DFT results

Task: estimate the GGA-PBEsol result for a slab model of the (11-20) surface of antimony (about 11 Å thick, with Bi for the outermost Sb).
Answer: work function 4.0 eV